Relaxed structures from a DFT study of Co substituting for Rh at the coincidence interface of RhAl(110) with O-terminated α-quartz SiO2(0001)

They can include metastable forms and reference structures, such as a clean host or a free molecule. Learned potentials proposed many of the starting structures, and made any amorphous part.

A periodic cell (Al61CoO72Rh60Si30, net moment 2.6 μB), relaxed in r2SCAN with the first 38 atoms held:
224
Lattice="0 8.4245 0 -14.8926 0 0 0.5693 0.2004 23.4122" pbc="T T T"
Al -10.177 3.389 0.026
Al -4.3 7.672 0.021
Rh -2.67 1.131 0.125
Al -13.15 7.569 0.123
Rh -14.691 1.071 0.217
Rh -8.863 1.084 0.192
Rh -11.723 1.167 0.22
Rh -5.828 1.233 0.186
Rh -11.788 5.259 0.218
Rh -14.634 5.407 0.199
Rh -8.808 5.444 0.193
Rh -5.75 5.397 0.224
Rh -2.781 5.425 0.198
Si -7.641 7.001 20.704
Si -2.621 7.114 20.727
Si -10.2 2.523 20.787
Si -0.187 2.791 20.788
Si -5.125 2.963 20.756
Si -12.622 6.789 20.821
O -1.437 8.027 21.31
O -3.936 3.695 21.536
O -11.61 2.44 21.59
O -14.025 6.661 21.62
O -8.972 6.839 21.62
O -6.437 7.47 21.654
O -1.427 2.673 21.831
O -6.325 2.757 21.832
O -9.073 2.814 21.922
O -14.063 3.468 21.922
O -3.625 6.866 21.979
O -11.574 7.216 22.04
Al -0.347 7.653 22.608
Al -12.498 3.417 22.828
Al -9.851 7.687 22.899
Al -3.614 3.521 23.243
Al -6.742 3.625 23.315
Al -0.682 3.595 23.274
Al -6.664 7.776 23.361
Al -1.287 1.243 2.146
Al -7.277 1.264 2.137
Al -4.254 1.272 2.084
Rh -2.768 3.343 2.115
Rh -14.692 3.368 2.133
Al -7.253 5.488 2.131
Al -1.296 5.475 2.119
Al -13.203 1.264 2.172
Al -10.226 1.253 2.176
Rh -11.707 3.35 2.187
Rh -8.718 3.379 2.161
Rh -5.756 3.375 2.158
Al -13.2 5.453 2.196
Al -10.231 5.482 2.17
Al -4.261 5.472 2.155
Rh -14.703 7.545 2.193
Rh -11.683 7.569 2.186
Rh -8.729 7.585 2.188
Rh -5.755 7.6 2.163
Rh -2.788 7.6 2.166
Al -13.201 3.366 4.222
Al -10.225 3.376 4.227
Al -7.231 3.382 4.228
Al -4.265 3.371 4.199
Al -1.281 3.369 4.189
Rh -2.776 5.47 4.247
Al -13.197 7.578 4.215
Al -7.253 7.593 4.223
Al -4.256 7.594 4.212
Al -1.298 7.577 4.227
Rh -14.688 1.26 4.26
Rh -11.706 1.268 4.288
Rh -8.73 1.29 4.281
Rh -5.755 1.276 4.255
Rh -2.779 1.279 4.254
Rh -14.695 5.474 4.278
Rh -11.706 5.483 4.286
Rh -8.725 5.483 4.28
Rh -5.755 5.496 4.268
Al -10.203 7.586 4.254
Rh -14.686 3.376 6.321
Rh -11.706 3.386 6.343
Rh -8.731 3.394 6.345
Rh -5.756 3.39 6.341
Rh -2.781 3.379 6.305
Rh -14.681 7.584 6.328
Rh -11.711 7.594 6.344
Rh -5.761 7.601 6.338
Rh -2.782 7.586 6.318
Al -13.191 1.266 6.377
Al -10.21 1.279 6.399
Al -7.239 1.279 6.388
Al -4.279 1.275 6.361
Al -1.286 1.265 6.357
Al -13.197 5.485 6.391
Al -10.216 5.488 6.393
Al -7.238 5.497 6.396
Al -4.264 5.487 6.371
Al -1.294 5.482 6.376
Rh -8.721 7.603 6.352
Rh -14.665 1.247 8.427
Rh -11.7 1.288 8.436
Rh -2.792 1.252 8.371
Al -13.207 3.382 8.434
Al -7.254 3.388 8.439
Al -4.272 3.385 8.439
Al -1.284 3.363 8.383
Rh -8.722 5.515 8.446
Rh -2.785 5.487 8.403
Rh 0.206 5.498 8.444
Al -10.235 7.6 8.442
Al -4.314 7.589 8.449
Al -1.244 7.589 8.427
Rh -8.723 1.277 8.457
Rh -5.754 1.275 8.458
Al -10.214 3.389 8.477
Rh -11.709 5.478 8.459
Rh -5.752 5.506 8.474
Al -13.206 7.587 8.481
Al -7.219 7.616 8.519
Rh 0.133 3.37 10.343
Rh -11.757 3.292 10.4
Rh -5.749 3.32 10.423
Rh -8.713 3.35 10.394
Rh -2.79 3.39 10.365
Rh -8.779 7.546 10.404
Rh -2.726 7.544 10.364
Rh -11.736 7.56 10.394
Co -1.33 1.24 10.527
Rh 0.181 7.511 10.506
Rh -5.701 7.603 10.552
Al -4.168 1.236 10.687
Al -13.241 1.252 10.739
Al -10.247 1.323 10.699
Al -7.261 5.576 10.659
Al -1.316 5.41 10.796
Al -13.216 5.46 10.753
Al -10.183 5.473 10.767
Al -7.186 1.274 10.914
Al -4.229 5.53 10.866
O -9.834 0.315 12.123
O -12.647 4.496 12.172
O -7.065 4.647 12.178
O -4.076 1.401 12.538
O -13.388 1.498 12.463
O -10.374 5.66 12.508
O -7.571 1.452 12.641
Al -4.007 3.237 12.64
Al -1.774 7.419 12.574
O -4.567 5.086 12.677
O -1.404 5.615 12.689
O -5.469 7.595 12.805
O -0.214 8.009 13.002
Si -8.754 0.59 13.324
Si -11.489 4.808 13.294
Si -6.042 4.82 13.402
Si -4.498 0.167 13.525
O -2.541 3.345 13.529
Si -13.96 0.552 13.613
O -10.761 3.491 13.902
Si -1.621 4.571 13.934
O -8.153 7.637 13.924
O -5.439 3.332 13.981
O -2.995 7.798 13.993
O -12.75 8.085 14.228
O -0.227 3.986 14.492
O -12.217 5.529 14.545
O -9.537 1.291 14.558
O -6.769 5.514 14.655
O 0.253 1.378 14.828
O -4.922 0.934 14.896
Si -10.292 2.583 15.146
O -2.319 5.484 15.086
Si -7.709 6.76 15.184
Si -12.644 6.881 15.294
Si -5.35 2.415 15.38
Si -0.176 2.744 15.539
Si -2.782 6.965 15.472
O -11.607 2.209 16.013
O -6.8 2.413 16.023
O -9.055 6.33 15.983
O -14.085 6.717 16.017
O -4.215 6.94 16.149
O -1.634 2.554 16.203
O -9.258 3.304 16.177
O -4.231 3.065 16.338
O -6.778 7.541 16.254
O -11.542 7.198 16.424
O -1.64 7.66 16.361
O -14.012 3.123 16.685
Si -7.917 3.017 17.028
Si -10.087 6.965 17.065
Si -0.258 7.214 17.115
Si -5.445 7.339 17.133
Si -12.524 2.807 17.196
Si -2.848 2.924 17.188
O -7.398 4.408 17.643
O -9.6 8.41 17.586
O -11.94 4.189 17.781
O -5.139 0.317 17.867
O 0.277 8.494 17.942
O -2.537 4.308 17.965
O -0.526 5.99 18.125
O -8.11 1.982 18.247
O -5.565 6.146 18.203
O -2.983 1.743 18.271
O -12.591 1.722 18.388
O -10.19 6.007 18.37
Si -8.857 0.682 18.834
Si -6.465 4.968 18.839
Si -4.044 0.755 18.981
Si -11.108 4.843 18.995
Si -1.423 4.939 18.957
Si -13.616 0.682 19.056
O -5.543 3.787 19.42
O -0.461 3.772 19.543
O -3.298 7.84 19.456
O -7.823 8.071 19.496
O -10.196 3.737 19.715
O -12.717 7.942 19.712
O -9.898 1.147 19.991
O -7.361 5.554 20.036
O -12.137 5.431 20.112
O 0.43 1.424 20.217
O -4.72 1.478 20.238
O -2.11 5.674 20.202

A periodic cell (Al61CoO72Rh60Si30, net moment 1.5 μB), relaxed in r2SCAN with the first 38 atoms held:
224
Lattice="0 8.4245 0 -14.8926 0 0 0.5693 0.2004 23.4122" pbc="T T T"
Al -10.177 3.389 0.026
Al -4.3 7.672 0.021
Rh -2.67 1.131 0.125
Al -13.15 7.569 0.123
Rh -14.691 1.071 0.217
Rh -8.863 1.084 0.192
Rh -11.723 1.167 0.22
Rh -5.828 1.233 0.186
Rh -11.788 5.259 0.218
Rh -14.634 5.407 0.199
Rh -8.808 5.444 0.193
Rh -5.75 5.397 0.224
Rh -2.781 5.425 0.198
Si -7.641 7.001 20.704
Si -2.621 7.114 20.727
Si -10.2 2.523 20.787
Si -0.187 2.791 20.788
Si -5.125 2.963 20.756
Si -12.622 6.789 20.821
O -1.437 8.027 21.31
O -3.936 3.695 21.536
O -11.61 2.44 21.59
O -14.025 6.661 21.62
O -8.972 6.839 21.62
O -6.437 7.47 21.654
O -1.427 2.673 21.831
O -6.325 2.757 21.832
O -9.073 2.814 21.922
O -14.063 3.468 21.922
O -3.625 6.866 21.979
O -11.574 7.216 22.04
Al -0.347 7.653 22.608
Al -12.498 3.417 22.828
Al -9.851 7.687 22.899
Al -3.614 3.521 23.243
Al -6.742 3.625 23.315
Al -0.682 3.595 23.274
Al -6.664 7.776 23.361
Al -1.287 1.238 2.146
Al -7.277 1.26 2.138
Al -4.255 1.268 2.084
Rh -2.769 3.339 2.115
Rh -14.692 3.364 2.133
Al -7.253 5.484 2.132
Al -1.296 5.47 2.119
Al -10.227 1.249 2.178
Al -13.203 1.259 2.173
Rh -11.708 3.345 2.188
Rh -8.719 3.375 2.162
Rh -5.757 3.371 2.159
Al -13.199 5.448 2.197
Al -10.231 5.477 2.17
Al -4.262 5.468 2.156
Rh -14.703 7.54 2.194
Rh -11.683 7.565 2.187
Rh -8.73 7.581 2.189
Rh -5.756 7.597 2.164
Rh -2.789 7.595 2.167
Al -13.201 3.358 4.223
Al -10.226 3.369 4.229
Al -7.233 3.376 4.23
Al -4.267 3.365 4.2
Al -1.282 3.362 4.188
Rh -2.777 5.462 4.249
Al -13.199 7.571 4.217
Al -7.252 7.587 4.227
Al -4.258 7.587 4.213
Al -1.299 7.569 4.227
Rh -14.689 1.251 4.26
Rh -11.708 1.26 4.291
Rh -8.731 1.283 4.284
Rh -5.756 1.27 4.258
Rh -2.781 1.275 4.254
Rh -14.696 5.466 4.278
Rh -11.707 5.476 4.288
Rh -8.726 5.477 4.281
Rh -5.756 5.491 4.27
Al -10.203 7.579 4.256
Rh -14.691 3.363 6.317
Rh -11.708 3.373 6.346
Rh -8.732 3.385 6.348
Rh -5.756 3.384 6.343
Rh -2.783 3.372 6.312
Rh -14.685 7.573 6.33
Rh -11.713 7.583 6.346
Rh -5.759 7.592 6.343
Rh -2.783 7.577 6.314
Al -13.197 1.255 6.384
Al -10.213 1.268 6.402
Al -7.237 1.269 6.392
Al -4.282 1.265 6.362
Al -1.286 1.253 6.353
Al -13.199 5.472 6.39
Al -10.217 5.477 6.396
Al -7.239 5.49 6.397
Al -4.26 5.481 6.376
Al -1.297 5.472 6.376
Rh -8.721 7.594 6.356
Rh -14.676 1.234 8.431
Rh -2.782 1.225 8.375
Rh -11.703 1.272 8.44
Al -1.288 3.342 8.384
Al -13.218 3.363 8.44
Al -7.255 3.378 8.441
Al -4.271 3.377 8.431
Rh -8.721 5.505 8.449
Rh -2.777 5.514 8.433
Rh 0.2 5.471 8.432
Al -10.239 7.587 8.447
Al -1.249 7.589 8.444
Rh -8.723 1.264 8.459
Rh -5.75 1.262 8.461
Al -10.217 3.375 8.482
Rh -11.712 5.461 8.46
Rh -5.747 5.501 8.475
Al -13.213 7.57 8.476
Al -7.212 7.606 8.525
Al -4.29 7.582 8.466
Co -2.718 7.533 10.325
Rh -11.766 3.268 10.404
Rh -8.716 3.339 10.396
Rh -5.746 3.307 10.412
Rh -2.802 3.405 10.359
Rh 0.106 3.366 10.352
Rh -11.747 7.539 10.394
Rh -8.776 7.535 10.405
Rh 0.174 7.425 10.496
Rh -5.666 7.59 10.551
Rh -1.443 1.139 10.684
Al -13.285 1.222 10.704
Al -4.114 1.217 10.679
Al -10.254 1.305 10.695
Al -7.256 5.565 10.655
Al -13.22 5.417 10.755
Al -1.347 5.406 10.784
Al -10.187 5.457 10.759
Al -7.184 1.262 10.9
Al -4.226 5.525 10.851
O -9.833 0.31 12.123
O -12.642 4.471 12.178
O -7.077 4.655 12.183
O -13.449 1.478 12.423
O -4.113 1.406 12.529
O -10.382 5.666 12.497
Al -1.792 7.461 12.516
O -7.565 1.445 12.627
Al -4.012 3.239 12.635
O -4.574 5.084 12.662
O -1.47 5.638 12.661
O -5.476 7.589 12.799
O -0.229 7.968 13.039
Si -8.751 0.593 13.319
Si -11.488 4.814 13.294
Si -6.047 4.827 13.399
Si -4.52 0.173 13.523
O -2.556 3.352 13.536
Si -13.988 0.55 13.605
O -10.755 3.507 13.914
Si -1.646 4.594 13.916
O -8.153 7.642 13.926
O -5.444 3.34 13.979
O -3.008 7.814 13.962
O -12.759 8.112 14.228
O -0.243 4.018 14.468
O -12.223 5.551 14.53
O -9.53 1.304 14.55
O -6.766 5.521 14.657
O 0.235 1.406 14.802
O -4.939 0.939 14.894
Si -10.289 2.588 15.149
O -2.335 5.502 15.075
Si -7.71 6.763 15.186
Si -12.648 6.9 15.287
Si -5.358 2.423 15.377
Si -2.786 6.988 15.447
Si -0.184 2.774 15.515
O -11.606 2.207 16.01
O -6.806 2.419 16.022
O -9.057 6.331 15.981
O -14.084 6.73 16.015
O -4.216 6.966 16.133
O -1.633 2.58 16.197
O -9.262 3.306 16.187
O -4.235 3.067 16.335
O -6.783 7.545 16.258
O -1.641 7.676 16.338
O -11.541 7.21 16.413
O -14.008 3.145 16.654
Si -7.918 3.02 17.033
Si -10.09 6.969 17.061
Si -0.269 7.217 17.105
Si -5.444 7.343 17.128
Si -12.531 2.81 17.184
Si -2.851 2.927 17.184
O -7.399 4.411 17.645
O -9.599 8.411 17.585
O -11.943 4.184 17.781
O -5.145 0.318 17.872
O -2.553 4.303 17.977
O 0.259 8.488 17.95
O -0.546 5.985 18.104
O -5.555 6.142 18.19
O -2.981 1.734 18.256
O -8.108 1.983 18.251
O -12.613 1.721 18.372
O -10.199 6.008 18.364
Si -8.857 0.683 18.834
Si -6.459 4.971 18.835
Si -4.043 0.755 18.978
Si -11.111 4.841 18.992
Si -1.429 4.937 18.955
Si -13.626 0.678 19.054
O -5.542 3.787 19.42
O -0.462 3.772 19.541
O -3.298 7.839 19.456
O -7.824 8.072 19.497
O -10.197 3.738 19.715
O -12.72 7.943 19.711
O -9.9 1.148 19.989
O -7.354 5.558 20.032
O -12.138 5.432 20.111
O 0.429 1.423 20.219
O -4.713 1.481 20.236
O -2.105 5.676 20.204

A periodic cell (Al61CoO72Rh60Si30, net moment 1.9 μB), relaxed in r2SCAN with the first 38 atoms held:
224
Lattice="0 8.4245 0 -14.8926 0 0 0.5693 0.2004 23.4122" pbc="T T T"
Al -10.177 3.389 0.026
Al -4.3 7.672 0.021
Rh -2.67 1.131 0.125
Al -13.15 7.569 0.123
Rh -14.691 1.071 0.217
Rh -8.863 1.084 0.192
Rh -11.723 1.167 0.22
Rh -5.828 1.233 0.186
Rh -11.788 5.259 0.218
Rh -14.634 5.407 0.199
Rh -8.808 5.444 0.193
Rh -5.75 5.397 0.224
Rh -2.781 5.425 0.198
Si -7.641 7.001 20.704
Si -2.621 7.114 20.727
Si -10.2 2.523 20.787
Si -0.187 2.791 20.788
Si -5.125 2.963 20.756
Si -12.622 6.789 20.821
O -1.437 8.027 21.31
O -3.936 3.695 21.536
O -11.61 2.44 21.59
O -14.025 6.661 21.62
O -8.972 6.839 21.62
O -6.437 7.47 21.654
O -1.427 2.673 21.831
O -6.325 2.757 21.832
O -9.073 2.814 21.922
O -14.063 3.468 21.922
O -3.625 6.866 21.979
O -11.574 7.216 22.04
Al -0.347 7.653 22.608
Al -12.498 3.417 22.828
Al -9.851 7.687 22.899
Al -3.614 3.521 23.243
Al -6.742 3.625 23.315
Al -0.682 3.595 23.274
Al -6.664 7.776 23.361
Al -1.287 1.24 2.147
Al -7.274 1.262 2.139
Al -4.253 1.27 2.086
Rh -2.768 3.34 2.117
Rh -14.692 3.365 2.133
Al -7.252 5.485 2.13
Al -1.296 5.472 2.119
Al -13.205 1.261 2.172
Al -10.225 1.251 2.176
Rh -11.707 3.347 2.186
Rh -8.716 3.376 2.16
Rh -5.754 3.373 2.159
Al -13.2 5.451 2.196
Al -10.231 5.479 2.168
Al -4.26 5.47 2.156
Rh -14.704 7.542 2.194
Rh -11.683 7.567 2.185
Rh -8.728 7.583 2.187
Rh -5.753 7.598 2.164
Rh -2.788 7.597 2.171
Al -13.201 3.362 4.22
Al -10.224 3.372 4.224
Al -7.229 3.377 4.228
Al -4.264 3.365 4.201
Al -1.281 3.364 4.189
Al -13.198 7.575 4.214
Al -7.252 7.59 4.221
Al -4.253 7.591 4.216
Al -1.299 7.574 4.23
Rh -14.69 1.256 4.261
Rh -11.705 1.264 4.287
Rh -8.728 1.287 4.281
Rh -5.751 1.271 4.26
Rh -2.779 1.276 4.263
Rh -14.696 5.47 4.279
Rh -11.706 5.48 4.284
Rh -8.724 5.479 4.278
Rh -5.753 5.492 4.27
Rh -2.776 5.465 4.256
Al -10.202 7.582 4.251
Rh -14.688 3.367 6.317
Rh -11.705 3.381 6.339
Rh -8.729 3.389 6.343
Rh -5.752 3.381 6.342
Rh -2.78 3.352 6.324
Rh -14.684 7.584 6.328
Rh -11.711 7.59 6.341
Rh -5.759 7.597 6.335
Rh -2.777 7.601 6.345
Al -13.189 1.262 6.374
Al -10.209 1.274 6.396
Al -7.234 1.273 6.39
Al -4.26 1.267 6.387
Al -1.296 1.26 6.373
Al -13.197 5.48 6.384
Al -10.215 5.483 6.39
Al -7.239 5.49 6.392
Al -4.263 5.48 6.369
Al -1.294 5.476 6.372
Rh -8.718 7.598 6.351
Rh -14.67 1.25 8.421
Co -2.767 1.246 8.436
Rh -11.697 1.282 8.433
Al -1.289 3.346 8.377
Al -13.205 3.38 8.426
Al -7.258 3.382 8.435
Al -4.268 3.371 8.427
Rh -8.724 5.509 8.444
Rh -2.789 5.478 8.395
Rh 0.205 5.489 8.424
Al -10.237 7.595 8.44
Al -4.325 7.586 8.428
Al -1.24 7.602 8.437
Rh -8.72 1.27 8.453
Rh -5.73 1.266 8.458
Al -10.214 3.383 8.477
Rh -11.707 5.472 8.454
Rh -5.757 5.495 8.47
Al -13.207 7.579 8.472
Al -7.22 7.61 8.515
Rh 0.122 3.388 10.331
Rh -2.769 7.461 10.342
Rh -11.764 3.281 10.397
Rh -8.711 3.339 10.392
Rh -5.744 3.298 10.41
Rh -2.802 3.423 10.361
Rh -8.781 7.543 10.4
Rh -11.742 7.555 10.39
Rh 0.18 7.455 10.498
Rh -5.703 7.597 10.542
Rh -1.436 1.241 10.556
Al -13.273 1.235 10.714
Al -4.118 1.218 10.683
Al -10.252 1.316 10.695
Al -7.27 5.569 10.655
Al -13.205 5.444 10.756
Al -1.308 5.401 10.788
Al -10.187 5.464 10.757
Al -4.288 5.496 10.848
Al -7.195 1.259 10.91
O -9.839 0.316 12.125
O -12.634 4.486 12.175
O -7.101 4.645 12.181
O -13.419 1.498 12.433
O -4.099 1.404 12.533
O -10.366 5.664 12.498
O -7.569 1.446 12.638
Al -4.034 3.234 12.642
Al -1.772 7.462 12.552
O -4.601 5.074 12.664
O -1.456 5.641 12.665
O -5.473 7.589 12.801
O -0.198 7.98 13.005
Si -8.757 0.593 13.323
Si -11.48 4.819 13.293
Si -6.072 4.811 13.4
Si -4.515 0.17 13.523
O -2.564 3.362 13.517
Si -13.97 0.562 13.601
O -10.754 3.509 13.916
Si -1.647 4.592 13.915
O -8.16 7.639 13.927
O -5.461 3.328 13.982
O -2.997 7.816 13.974
O -12.75 8.122 14.237
O -0.248 4.009 14.466
O -12.215 5.559 14.528
O -9.536 1.301 14.555
O -6.783 5.512 14.658
O 0.223 1.398 14.796
O -4.934 0.935 14.895
O -2.337 5.498 15.075
Si -10.292 2.589 15.151
Si -7.719 6.761 15.187
Si -12.646 6.903 15.289
Si -5.364 2.415 15.382
Si -0.189 2.766 15.514
Si -2.788 6.982 15.457
O -11.611 2.209 16.009
O -6.811 2.407 16.029
O -9.065 6.331 15.983
O -14.088 6.73 16.008
O -4.22 6.96 16.135
O -1.642 2.577 16.19
O -9.264 3.305 16.19
O -4.241 3.067 16.334
O -6.787 7.54 16.256
O -1.643 7.669 16.348
O -11.548 7.21 16.425
O -14.014 3.136 16.653
Si -7.921 3.017 17.037
Si -10.095 6.969 17.066
Si -0.266 7.213 17.107
Si -5.449 7.341 17.13
Si -12.535 2.81 17.185
Si -2.856 2.926 17.182
O -7.398 4.409 17.644
O -9.601 8.412 17.588
O -11.951 4.186 17.781
O -5.147 0.316 17.87
O 0.262 8.485 17.95
O -2.552 4.302 17.973
O -0.539 5.979 18.103
O -5.558 6.142 18.193
O -2.985 1.733 18.254
O -8.112 1.984 18.257
O -12.614 1.721 18.372
O -10.2 6.006 18.368
Si -8.859 0.682 18.837
Si -6.462 4.969 18.836
Si -4.045 0.754 18.978
Si -11.115 4.84 18.992
Si -1.429 4.935 18.954
Si -13.625 0.678 19.055
O -5.542 3.787 19.42
O -0.464 3.769 19.54
O -3.299 7.839 19.455
O -7.824 8.071 19.496
O -10.2 3.735 19.712
O -12.719 7.943 19.711
O -9.902 1.145 19.993
O -7.357 5.557 20.033
O -12.141 5.43 20.112
O 0.428 1.423 20.219
O -4.715 1.48 20.235
O -2.105 5.677 20.2

A periodic cell (Al61CoO72Rh60Si30, net moment 1.8 μB), relaxed in r2SCAN with the first 38 atoms held:
224
Lattice="0 8.4245 0 -14.8926 0 0 0.5693 0.2004 23.4122" pbc="T T T"
Al -10.177 3.389 0.026
Al -4.3 7.672 0.021
Rh -2.67 1.131 0.125
Al -13.15 7.569 0.123
Rh -14.691 1.071 0.217
Rh -8.863 1.084 0.192
Rh -11.723 1.167 0.22
Rh -5.828 1.233 0.186
Rh -11.788 5.259 0.218
Rh -14.634 5.407 0.199
Rh -8.808 5.444 0.193
Rh -5.75 5.397 0.224
Rh -2.781 5.425 0.198
Si -7.641 7.001 20.704
Si -2.621 7.114 20.727
Si -10.2 2.523 20.787
Si -0.187 2.791 20.788
Si -5.125 2.963 20.756
Si -12.622 6.789 20.821
O -1.437 8.027 21.31
O -3.936 3.695 21.536
O -11.61 2.44 21.59
O -14.025 6.661 21.62
O -8.972 6.839 21.62
O -6.437 7.47 21.654
O -1.427 2.673 21.831
O -6.325 2.757 21.832
O -9.073 2.814 21.922
O -14.063 3.468 21.922
O -3.625 6.866 21.979
O -11.574 7.216 22.04
Al -0.347 7.653 22.608
Al -12.498 3.417 22.828
Al -9.851 7.687 22.899
Al -3.614 3.521 23.243
Al -6.742 3.625 23.315
Al -0.682 3.595 23.274
Al -6.664 7.776 23.361
Al -1.285 1.243 2.147
Al -7.276 1.264 2.138
Al -4.253 1.272 2.085
Rh -2.766 3.344 2.116
Rh -14.69 3.367 2.133
Al -7.252 5.487 2.131
Al -1.294 5.475 2.12
Al -13.203 1.264 2.173
Al -10.226 1.254 2.177
Rh -11.706 3.35 2.189
Rh -8.717 3.378 2.161
Rh -5.754 3.374 2.159
Al -13.199 5.454 2.197
Al -10.23 5.482 2.17
Al -4.26 5.472 2.156
Rh -14.702 7.545 2.195
Rh -11.683 7.57 2.187
Rh -8.729 7.585 2.188
Rh -5.753 7.6 2.164
Rh -2.787 7.599 2.171
Al -13.199 3.367 4.224
Al -10.222 3.376 4.229
Al -7.23 3.381 4.228
Al -4.263 3.369 4.2
Al -1.278 3.369 4.189
Al -13.197 7.58 4.218
Al -7.252 7.592 4.222
Al -4.253 7.592 4.216
Al -1.296 7.576 4.232
Rh -14.687 1.26 4.263
Rh -11.705 1.269 4.291
Rh -8.728 1.29 4.282
Rh -5.752 1.273 4.258
Rh -2.777 1.279 4.26
Rh -14.694 5.475 4.28
Rh -11.704 5.484 4.287
Rh -8.723 5.483 4.28
Rh -5.753 5.494 4.27
Rh -2.774 5.47 4.255
Al -10.202 7.586 4.255
Rh -14.685 3.378 6.322
Rh -11.702 3.387 6.345
Rh -8.727 3.395 6.347
Rh -5.753 3.387 6.341
Rh -2.776 3.376 6.306
Rh -14.681 7.588 6.332
Rh -11.709 7.597 6.347
Rh -5.759 7.594 6.338
Rh -2.777 7.58 6.336
Al -13.193 1.27 6.387
Al -10.208 1.28 6.4
Al -7.235 1.277 6.389
Al -4.275 1.27 6.363
Al -1.282 1.264 6.364
Al -13.193 5.487 6.388
Al -10.213 5.489 6.394
Al -7.238 5.494 6.394
Al -4.258 5.482 6.376
Al -1.293 5.48 6.383
Rh -8.718 7.603 6.353
Rh -14.665 1.258 8.443
Rh -11.694 1.293 8.441
Rh -2.782 1.286 8.397
Al -13.201 3.387 8.433
Al -7.244 3.385 8.446
Al -4.264 3.371 8.426
Al -1.27 3.351 8.4
Rh -2.782 5.429 8.444
Rh -14.683 5.501 8.433
Rh -8.717 5.515 8.449
Al -10.231 7.603 8.444
Al -4.317 7.584 8.435
Al -1.235 7.608 8.442
Rh -8.717 1.279 8.456
Rh -5.749 1.266 8.459
Al -10.205 3.391 8.482
Rh -11.704 5.482 8.457
Rh -5.747 5.495 8.477
Al -13.203 7.593 8.483
Al -7.218 7.613 8.517
Rh -2.754 7.489 10.34
Rh -11.75 3.302 10.402
Rh -5.654 3.318 10.419
Co -2.704 3.341 10.378
Rh -8.691 3.353 10.398
Rh 0.142 3.416 10.354
Rh -11.729 7.566 10.396
Rh -8.772 7.554 10.403
Rh 0.19 7.482 10.509
Rh -5.702 7.605 10.546
Al -4.102 1.221 10.688
Al -13.257 1.252 10.719
Al -10.239 1.331 10.695
Rh -1.396 1.315 10.704
Al -7.257 5.576 10.66
Al -1.294 5.423 10.76
Al -13.2 5.471 10.762
Al -10.175 5.482 10.761
Al -4.255 5.514 10.837
Al -7.168 1.282 10.911
O -9.825 0.331 12.124
O -12.63 4.502 12.176
O -7.11 4.686 12.201
O -13.393 1.506 12.443
O -4.108 1.391 12.543
O -10.361 5.676 12.503
Al -1.786 7.466 12.539
O -7.552 1.456 12.64
Al -4.086 3.218 12.627
O -1.44 5.648 12.647
O -4.588 5.079 12.657
O -5.484 7.575 12.81
O -0.206 8.005 12.975
Si -8.744 0.604 13.323
Si -11.472 4.824 13.293
O -2.548 3.358 13.385
Si -6.062 4.843 13.401
Si -4.524 0.159 13.529
Si -13.966 0.562 13.594
O -10.743 3.511 13.905
Si -1.655 4.579 13.87
O -8.152 7.65 13.93
O -5.461 3.343 13.984
O -3.006 7.802 13.975
O -12.76 8.103 14.226
O -0.267 3.995 14.445
O -12.205 5.548 14.539
O -9.527 1.31 14.556
O -6.765 5.528 14.674
O 0.225 1.39 14.795
O -4.946 0.935 14.896
O -2.379 5.457 15.035
Si -10.292 2.594 15.147
Si -7.715 6.771 15.191
Si -12.644 6.896 15.289
Si -5.373 2.417 15.379
Si -2.801 6.946 15.443
Si -0.199 2.76 15.502
O -11.62 2.218 15.995
O -6.82 2.413 16.024
O -9.065 6.335 15.98
O -14.084 6.718 16.01
O -4.23 6.944 16.13
O -1.658 2.569 16.165
O -9.273 3.31 16.197
O -4.247 3.066 16.332
O -6.792 7.551 16.268
O -1.647 7.621 16.331
O -11.547 7.218 16.421
O -14.027 3.14 16.641
Si -7.927 3.021 17.038
Si -10.096 6.969 17.064
Si -0.267 7.197 17.104
Si -5.449 7.34 17.131
Si -12.548 2.809 17.174
Si -2.859 2.925 17.174
O -7.4 4.411 17.646
O -9.603 8.41 17.591
O -11.965 4.181 17.784
O -5.137 0.316 17.865
O 0.246 8.478 17.944
O -2.545 4.302 17.959
O -0.529 5.97 18.109
O -5.56 6.144 18.198
O -2.98 1.736 18.251
O -8.113 1.984 18.256
O -12.627 1.711 18.353
O -10.206 5.999 18.359
Si -8.859 0.681 18.838
Si -6.463 4.969 18.838
Si -13.635 0.672 19.047
Si -4.04 0.756 18.976
Si -11.121 4.836 18.989
Si -1.43 4.932 18.953
O -5.542 3.788 19.42
O -0.467 3.767 19.54
O -3.294 7.842 19.455
O -7.823 8.072 19.496
O -10.203 3.732 19.708
O -12.727 7.939 19.706
O -9.901 1.144 19.994
O -7.359 5.556 20.034
O -12.14 5.43 20.113
O 0.426 1.423 20.213
O -4.713 1.482 20.232
O -2.112 5.675 20.195
